Simulation summary

half-Heusler TiNiSn
functional: DFT (PBE)
formation energy from the elements: -0.54 eV atom⁻¹

KMnO4 (space group P-4)
functional: DFT (PBE)
formation energy from the elements: -1.54 eV atom⁻¹
measured: KMnO4 (Pnma): formation enthalpy = -1.394 eV/atom (291 K)

CaMg2Pt (space group Cmcm)
functional: DFT (PBE)
formation energy from the elements: -0.65 eV atom⁻¹

Zr6IrPb (space group Pm-3)
functional: r2SCAN meta-GGA
formation energy from the elements: -0.34 eV atom⁻¹

Li2PtO3 (space group C2/m)
functional: r2SCANh
formation energy from the elements: -1.50 eV atom⁻¹

CuPN2 (space group P41), spin-paired calculation
functional: DFT (PBE)
formation energy from the elements: -0.01 eV atom⁻¹

MnHg8O (space group C2/m)
functional: r2SCAN meta-GGA
formation energy from the elements: -0.36 eV atom⁻¹

Rb2PtSe5 (space group P21/m)
functional: r2SCAN+rVV10
formation energy from the elements: -0.72 eV atom⁻¹

CuMoCl4 (space group P21/c)
functional: r2SCAN+U+rVV10
formation energy from the elements: -1.00 eV atom⁻¹

NiTa3S6 (space group P6322)
functional: r2SCAN meta-GGA
formation energy from the elements: -1.15 eV atom⁻¹

BaRhF6 (space group R-3m)
functional: r2SCAN meta-GGA
formation energy from the elements: -2.75 eV atom⁻¹

LiYZnO3 (space group P3m1)
functional: HSE06 hybrid DFT
formation energy from the elements: -2.47 eV atom⁻¹

YbGe2 (space group P6/mmm)
functional: r2SCAN meta-GGA
formation energy from the elements: -0.47 eV atom⁻¹

Ca2PbMoO6 (space group Cmcm)
functional: r2SCAN meta-GGA
formation energy from the elements: -2.48 eV atom⁻¹

NaCl-type AmTe
functional: r2SCAN+rVV10
formation energy from the elements: -1.71 eV atom⁻¹

CsBi (space group P3121)
functional: DFT (PBE)
formation energy from the elements: -0.35 eV atom⁻¹